ScCuTe2 (space group P3m1), -1% uniaxial strain along [11-20] by PET-OMat-S+D3(BJ) (machine-learned potential) -> energy relative to the unstrained cell 0.490 meV/atom, uniaxial stress, positive in tension -0.621 GPa
In2Ga3AlN6 (space group P3m1), +1.6% biaxial strain in the (11-20) plane by PET-MAD-S 1.6 (machine-learned potential) -> energy relative to the unstrained cell 6.704 meV/atom, mean in-plane stress, positive in tension 5.306 GPa
rock-salt titanium mononitride (space group #225), biaxial ε_∥ = -1.5%, (001) plane by PET-MAD-S 1.6 (machine-learned potential) -> energy relative to the unstrained cell 8.668 meV/atom, mean in-plane stress, positive in tension -10.04 GPa
SnAgF6 (space group #2), biaxial ε_∥ = +3%, (001) plane by SevenNet-l3i5 (machine-learned potential) (remark: doubtful: it relaxed to a cell whose proportions differ from the given one's by over 8%) -> energy relative to the unstrained cell 0.971 meV/atom, mean in-plane stress, positive in tension 0.272 GPa